First-principles data

Boltzmann equation in PET-MAD, on a structure that the potential relaxed and DFT didn't run on YIn5N6 [No. 157], temperature: 300, grain: 50 finished: average lattice thermal conductivity at 300 K from the Boltzmann transport equation with a machine-learned potential = 47.83 W/m·K, lattice thermal conductivity along the most conductive direction at 300 K from the Boltzmann transport equation with a machine-learned potential = 50.01 W/m·K, Boltzmann-transport lattice thermal conductivity κl along the poorest-conducting direction at 300 K from a machine-learned force field = 46.75 W/m·K, κL anisotropy (max/min) at 300 K from the phonon BTE with an ML potential = 1.07, MLIP-BTE average κ_lat at 300 K with no isotope scattering = 48.08 W/m·K, phonon ⟨Γ/ω⟩ at 300 K (MLIP, BTE) = 0.30 %
Boltzmann equation in PET-MAD, on a structure that the potential relaxed and DFT didn't run on Cs2RbInAs2 [No. 72], temperature: 300 finished: average lattice thermal conductivity at 300 K from the Boltzmann transport equation with a machine-learned potential = 0.66 W/m·K, lattice thermal conductivity along the most conductive direction at 300 K from the Boltzmann transport equation with a machine-learned potential = 0.87 W/m·K, Boltzmann-transport lattice thermal conductivity κl along the poorest-conducting direction at 300 K from a machine-learned force field = 0.44 W/m·K, κL anisotropy (max/min) at 300 K from the phonon BTE with an ML potential = 1.96, MLIP-BTE average κ_lat at 300 K with no isotope scattering = 0.66 W/m·K, phonon ⟨Γ/ω⟩ at 300 K (MLIP, BTE) = 3.20 %